Q: What does PBEsol give for the band of the bend of GeH bonded to Ge and two Si (2 modes per cell) at the reacting site after the step GeH4(g) → GeH3* + H* (at the two atoms of one dimer (bare Ge and bare Ge)) on Si(001)-(2×1):H surface (termination intact outside the sites involved) (2.4 nm² surface cell) (remark: not checked against measurements; the product may have lower forms)?
A: The per-cell infrared absorption intensity for light polarized normal to the surface is 0.4 km/mol.